Calculated properties

Task: estimate the optB88-vdW//rev-vdW-DF2 result for the reaction Ir(MeCp)(cod)* → Ir(cod)* + (MeCp)* on Ir(211) precovered with 7.7 O per nm² (1.82 nm² cell, cod: 1,5-cyclooctadiene) (remark: the same calculation in rev-vdW-DF2 missed its lab check on clean surfaces' barriers).
Answer: transition-state energy referenced to the vapour-phase reactant -2.11 eV

Q: What does r²SCAN give for Se on Si's site at the 90° Shockley partial in Si [Fd$\bar{3}$m, cubic] (Burgers vector 1/6⟨112⟩, line along ⟨110⟩, glide plane (111), core structure: glide set, with the double-period reconstruction, one defect per 15.4 Å of line)?
A: The nearest-neighbor distance of Se at the dislocation core, charge state 0 is 2.34 Å, the Löwdin charge on Se at the dislocation core in charge state 0 is -0.09 e, the distance from the dislocation core center to the most stable site, q = 0 is 0.6 Å and the percentage excess in Voronoi volume, in the pristine core, at its preferred site in charge state 0 is 0.8 %.

Q: What does LAK ΔSCF on r2SCAN geometries give for an In atom (neighbours O at 2.08, 2.16, 2.17, 2.17, 2.32 and 2.32 Å; nearest metal Ga at 3.02 Å; 3.78 Å from the defect) at interstitial H (charge +1; as a hydroxyl; nearest metals In at 2.4 Å, Ga at 2.4 Å, Ga at 2.5 Å, In at 2.6 Å and In at 3.8 Å) in amorphous In-Ga oxide (In:Ga = 1:1) (remark: not checked against measurements; a learned potential made the glass; without the cell's charged background, about 0.2 eV higher per unit of positive charge)?
A: The ΔE$_{B}$(In 3d) with respect to the pristine-film In average is 0.19 eV.

Task: estimate the RPBE//r2SCAN+rVV10 result for the etch step *RuOCl + *Cl → RuOCl2(g) (the Ru is an adatom, and takes Cl from the terrace) on Ru(10-10) with 6.5 Cl per nm² on its terrace (0.92 nm² cell) (remark: not checked against measurements; its electronic state is in doubt; r2SCAN+rVV10's magnetism here may be an artefact; the open-shell product is less sure; the saddle may be that of another motion).
Answer: E$_{a}$,overall (largest rise from any state to a later one, incl. desorption) 2.71 eV

Task: estimate the PBEsol on rescaled r2SCAN geometries result for a free-standing 1.7 nm thick (010) film of HfSi$_{2}$ [Cmcm, orthorhombic] (atomic layers: 11, termination: Si on Hf (both surfaces), as-cut outer layer spacing: 2.10 Å) (remark: this method missed its lab check on elements' work functions).
Answer: WF 5.28 eV

Task: estimate the optB88-vdW//rev-vdW-DF2 result for the reaction Cu(hfac)(cod)* → Cu(cod)* + hfac* on Al-terminated θ-CuAl2(001) precovered with 1.6 hfac per nm² (1.83 nm² cell, cod: 1,5-cyclooctadiene, hfac: hexafluoroacetylacetonate) (remark: the same calculation in rev-vdW-DF2 missed its lab check on clean surfaces' barriers; the surface itself rearranges; the layer rearranges into a higher form than its reference, and a lower one may exist; an adsorbed state may be short-lived; it may split as it lands; the barrier may be far too high, as the path may not begin at the reactant's lowest pose).
Answer: reaction barrier measured from the adsorbed reactant 1.04 eV

Task: estimate the HSE06 ΔSCF on r2SCAN geometries result for a Mg–Y defect pair (Mg$_\text{Al}$–Y$_\text{Al}$) in alpha-Al$_{2}$O$_{3}$ (charge -1, atom: Mg with 6 O at 1.92 to 2.11 Å, part of the defect) (remark: such values missed their lab check, which had only other elements; the frozen core may make Mg's shifts 10 to 20% too large).
Answer: Mg 2p BE shift referenced to the magnesium-on-aluminum defect with charge -1 0.03 eV

Task: estimate the r²SCAN result for an O atom (bonded to 1 In and 3 Zn; 3.24 Å from the defect) at interstitial H (charge -1; as a hydroxyl; nearest metals Zn at 2.2 Å, Zn at 2.4 Å, Zn at 2.5 Å, Zn at 2.5 Å and Zn at 2.6 Å) in amorphous In-Zn oxide (In:Zn = 1:3) (remark: such values missed their lab check; a learned potential made the glass; it may ionize in a larger cell; metals trap two of the electrons, and in HSE06 such forms are almost never as stable as charge +1).
Answer: C_Q(¹⁷O) 3.23 MHz and EFG asymmetry parameter η 0.78

Q: What does optB88-vdW//rev-vdW-DF2 give for TiI4 + 4/3 (CH3)2NNH2 → TiN + 4/3 CH3NCH2 + 1/6 N2 + 4 HI, with TiN solid and all other species gaseous (remark: this method missed its lab check, putting depositions too far uphill)?
A: The electronic reaction energy ΔE$_{r}$ is 1.47 eV, the ΔG$_{rxn}$ (200 °C, each gas at 1 bar) is -1.22 eV, the ΔG$_{rxn}$ (300 °C, each gas at 1 bar) is -1.65 eV and the ΔG$_{rxn}$ (400 °C, each gas at 1 bar) is -2.08 eV.

Q: What does HSE06 (partly with r2SCAN force constants) + T-matrix and Boltzmann transport give for P substituting for O in corundum-type Ga$_{2}$O$_{3}$ (charge state +5, off-site P (interstitial–vacancy-like), free-carrier scattering neglected, defect concentration 1×10²⁰ cm⁻³, directionally averaged) (remark: the same calculation in r2SCAN missed its lab check on dopants that give free carriers; the defect's scattering is probably a little low)?
A: The LTC at room temperature with the defect modelled solely by changes in interatomic force constants is 9.29 W/mK.

Q: What does binary-encounter-Bethe (BEB) theory on G0W0 levels//ωB97X-D3(BJ) give for gaseous cyclohexanone (remark: not checked against measurements)?
A: The total electron-impact ionization cross section Q$_{ion}$(10 eV) is 0.0457 Å², the total electron-impact ionization cross section Q$_{ion}$(12 eV) is 0.258 Å², the total electron-impact ionization cross section Q$_{ion}$(15 eV) is 1.64 Å², the total electron-impact ionization cross section Q$_{ion}$(20 eV) is 5.19 Å², the total electron-impact ionization cross section Q$_{ion}$(30 eV) is 10.8 Å² and the total electron-impact ionization cross section Q$_{ion}$(50 eV) is 15.6 Å².

Task: estimate the LAK on r2SCAN geometries result for an H atom (neighbours Ga at 1.73 Å (which has 4 O), In at 2.05 Å (4 O); nearest O at 2.45 and 2.50 Å) at an O vacancy holding one H (charge 0; as H on metal; the missing O was bonded to 1 In, 1 Ga and 1 Zn; nearest metals Ga at 1.9 Å, Zn at 1.9 Å, In at 2.5 Å, Ga at 2.6 Å and In at 2.9 Å) in amorphous InGaZnO4 (remark: not checked against measurements; a learned potential made the glass; it may ionize in a larger cell; this form is never the stable one in HSE06).
Answer: isotropic ¹H HFCC 42.7 MHz, smallest-magnitude principal value of the ¹H hyperfine tensor 38.7 MHz, middle eigenvalue of the ¹H hyperfine matrix (ordered by magnitude) 40.6 MHz and ¹H A-tensor principal value (largest by absolute value) 48.8 MHz

Q: What does r2SCAN with half a core hole give for an O atom (neighbours Ga at 1.78 Å (which has 4 O), Ga at 1.79 Å (5 O); 2.93 Å from the defect) at an O vacancy (charge 0; the missing O was bonded to 3 Ga; nearest metals Ga at 1.4 Å, Ga at 1.5 Å, Ga at 2.1 Å, Ga at 3.2 Å and Ga at 3.3 Å) in amorphous ternary oxide containing gallium and zinc in a mole ratio of 5 to 1 (remark: such values missed their lab check; a learned potential made the glass)?
A: The E$_{onset}$(with defect) − E$_{onset}$(without defect) for the same atom's O K-edge absorption is -1.32 eV and the change in oxygen K-edge X-ray absorption centroid energy from that of the same atom without the defect is -0.35 eV.

Task: estimate the LAK on r2SCAN geometries result for an O atom (bonded to 1 In and 2 Ga; 3.59 Å from the defect) at interstitial H (charge -1; as a hydroxyl; nearest metals Zn at 2.4 Å, Ga at 2.4 Å, Ga at 2.5 Å, Ga at 2.7 Å and In at 2.9 Å) in a-In–Ga–Zn–O with cation ratio In:Ga:Zn = 3:2:1 (remark: such values missed their lab check; a learned potential made the glass; metals trap two of the electrons, and in HSE06 such forms are almost never as stable as charge +1; includes a lasting rearrangement of the glass).
Answer: C_Q(¹⁷O) 5.19 MHz

Task: estimate the PBEsol ΔSCF on r2SCAN+rVV10 geometries result for a surface O atom (bonded to 2 Zr, and to C of the adsorbate; level with the adsorbate-free surface's top heavy atom) beside intact adsorbed CF3COOH on clean ($\bar{1}$11) face of ZrO$_{2}$ in the monoclinic phase (0.75 nm⁻² coverage) (remark: its lab check passed, but had no case like this; at best metastable, as a reacted form is lower; a bond of the surface opens).
Answer: O 1s BE (vs. E$_{vac}$ of the adsorbate-free surface, one-point calibration to experiment) 536.93 eV and ΔE$_{B}$(O 1s) relative to the substrate line 1.59 eV

Task: estimate the r²SCAN result for C migration by the interstitial mechanism in Ru2Al3 [I4/mmm] (at the highest saddle for diffusion in three dimensions, C next to 1 Ru and 3 Al) (remark: rough, from a coarse k-mesh).
Answer: V$_{rel}$ 10.8 Å^3